Computed values

AuAgAs<sub>2</sub>Te<sub>2</sub> (P2<sub>1</sub>/c) by r2SCAN+rVV10 → formation energy -0.01 eV/atom